First-principles data

| Formula | Case | Theory | Remark | Result |
|---|---|---|---|---|
| RuSi growth by thermal ALD on CsCl-type RuSi(110) with Ru/Si termination (RuF5 pulsed first, SiH3CH3 second) | doses: 10 Pa for 2 s then 100 Pa for 10 s, with 5 s purges | a mean-field microkinetic model on RPBE//rev-vdW-DF2 (worse than guessing on published processes) | this model missed its lab check; some by-products' volatility is assumed; saturation is unsure, as dense layers rebuild the surface; self-limited growth, off the film's composition, with solid C favoured | net per-cycle Ru growth at 200 °C 1.4 atoms/nm²; net per-cycle Si growth at 200 °C 0.0054 atoms/nm² |
| the reaction Ti(N(CH3)2)4* + H* → Ti(N(CH3)2)3* + HN(CH3)2* on Si-terminated C54-TiSi2(111) | - | harmonic transition-state theory on rev-vdW-DF2 | this method missed its lab check on barriers; a lower path, on which other bonds change too, may exist; the barrier may be far too high, as the path may not begin at the reactant's lowest pose; only an estimate, as no saddle converged | log10(kf/s⁻¹) at 200 °C, per site at unit coverages 2.2; log10(kf/s⁻¹) at 300 °C, per site at unit coverages 4.5; log10(kf/s⁻¹) at 400 °C, per site at unit coverages 6.1; log10(k_rev/s⁻¹) at 300 °C, per site at unit coverages 3.1 |
| Mo(OH)Cl4 adsorbed on Mo/Si-terminated tetragonal MoSi2(110) | - | rev-vdW-DF2 | this method missed its lab check | formation energy relative to Mo(s), HCl(g), H2O(g) and H2(g) -6.05 eV |
| fcc Rh Σ17 [001](530) symmetric tilt GB | - | RPBE | not checked against measurements | W_sep (work of separation) 3.10 J/m2 |
| bare Ru(0001) | surface Ru atom (bonded to 9 Ru, and to B and Cl of the adsorbate; 0.1 Å above the adsorbate-free surface's top heavy atom; one of 3 alike) beside the adsorbed product of the step BCl3 → BCl2* + Cl*, coverage 0.99 per nm² | PBEsol ΔSCF on r2SCAN+rVV10 geometries | its lab check passed, but had no case like this; the product may have lower forms | Ru 3d5/2 binding energy (referenced to the Fermi level, calibrated to one measured line) 279.79 eV; XPS chemical shift of Ru 3d5/2 from the substrate component -0.20 eV |
| the gas-phase dissociative electron attachment e⁻ + ZnMe(OSiH3) → ZnMe + SiH3O⁻ | - | PBE0-D3(BJ)//ωB97X-D3(BJ) | not checked against measurements | thermodynamic threshold (T = 0 K) 1.43 eV |
| Mo(CO)6 on Mo(321) | - | RPBE//rev-vdW-DF2 | the same calculation in rev-vdW-DF2 missed its lab check; some starts fell apart, so it may be short-lived | adsorbate binding energy (negative = attractive) -2.40 eV; formation energy relative to Mo(s), CH4(g), H2O(g) and H2(g) 9.36 eV |
| regular Si-Si bond with added 2 F near the interface of Si4O5N2 on Si(001) | 1.0 Å into the Si from interface 1 | DFT-HSE06 | one site in one model; shallow levels aren't counted | thermodynamically stable charge state across the entire band gap of Si 0.00 e |
| removal of NH3 from gaseous Ru(CO)3(NH3) to leave Ru(CO)3 | - | B2GP-PLYP-D3(BJ)//ωB97X-D3(BJ) | not checked against measurements | bond dissociation energy D_0 1.56 eV |
| the reaction HCO* → CO* + H* on Si-terminated TaSi2(10-12) | - | harmonic transition-state theory on RPBE//rev-vdW-DF2 | the surface itself rearranges | base-10 logarithm of the forward reaction rate constant in s⁻¹ at 200 °C 6.1; base-10 logarithm of the forward reaction rate constant in s⁻¹ at 300 °C 7.4; base-10 logarithm of the forward reaction rate constant in s⁻¹ at 400 °C 8.4; log10(k_rev/s⁻¹) at 300 °C, per site at unit coverages 1.2 |
| Si-doped polar orthorhombic Hf0.5Zr0.5O2 (Pca2₁) with Si on 3.12% of cation sites | stress-free, one quasi-random Zr16Hf15SiO64 cell, uniform polarization reversal with the polar and spacer layers swapping roles | DFT-PBEsol | not checked against measurements | end-point energy difference of the switching path (final minus initial) at fixed dopant arrangement 0.2 meV per formula unit; spontaneous polarization Ps (half the switched charge along c) 50.8 μC/cm2 |
| amorphous SiOCN with 11 at.% H (Si40O40N18C10H14 model) | reaction Si-O + NH3 → Si-NH2 + H-O of one molecule with one Si-O bond, lowest found in a search over such bonds | rev-vdW-DF2 on r2SCAN+rVV10 geometries | barely checked against measurements; the glass is a bond-switching model; probably about 0.2 eV too low, to judge by coupled cluster on molecules | transition-state energy relative to the gas-phase molecule and pristine glass 0.17 eV |
| zinc-blende InP | point defect Mg_In, charge -1, no free-carrier scattering, 1e20 defects/cm³ | PBEsol (partly with r2SCAN force constants) + T-matrix and Boltzmann transport | the same calculation in r2SCAN missed its lab check on dopants that give free carriers; the defect's scattering is probably a little low; the change in the bonds probably reaches beyond the atoms calculated | mode-averaged phonon-defect scattering rate at 0.5 THz with only the interatomic force constants (IFCs) perturbed 0.022 ns⁻¹; mode-averaged phonon-defect scattering rate at 1 THz with only the interatomic force constants (IFCs) perturbed 0.57 ns⁻¹; mode-averaged phonon-defect scattering rate at 1.5 THz with only the interatomic force constants (IFCs) perturbed 7.5 ns⁻¹; mode-averaged phonon-defect scattering rate at 2 THz with only the interatomic force constants (IFCs) perturbed 16 ns⁻¹; mode-averaged phonon-defect scattering rate at 3 THz with only the interatomic force constants (IFCs) perturbed 1.6 ns⁻¹ |
| amorphous multicomponent oxide with In, Ga and Zn cations in a mole ratio of 1:2:1 | O atom (bonded to 2 In and 1 Ga; 3.80 Å from the defect) at an O vacancy holding one H (charge -1; as H on metal; the missing O was bonded to 1 In, 2 Ga and 1 Zn; nearest metals Ga at 1.8 Å, In at 2.0 Å, In at 2.2 Å, Zn at 2.5 Å and In at 3.2 Å) | LAK on r2SCAN geometries | such values missed their lab check; a learned potential made the glass; the structure isn't a minimum in HSE06; metals trap two of the electrons, and in HSE06 such forms are almost never as stable as charge +1 | nuclear quadrupole coupling constant C_Q of ¹⁷O 3.92 MHz |
| Pt substituting for one Si atom at a depth of 1.5 Å in Si-terminated IrSi(011) | axes b < a < c | rev-vdW-DF2 | this method missed its lab check on pure metals; reference state: a whole plane shifted sideways, so it may depend on the slab's size | ΔE_seg (this site minus the equivalent site at 4.5 Å depth) -0.46 eV |
| amorphous In-Ga-Zn oxide (In:Ga:Zn = 3:1:1) | O atom (bonded to 2 In and 2 Ga at 1.84 to 2.51 Å), defect-free, quenched sample 4 | HSE06 on r2SCAN geometries | such values missed their lab check; a learned potential made the glass | nuclear quadrupole coupling constant C_Q of ¹⁷O 3.21 MHz |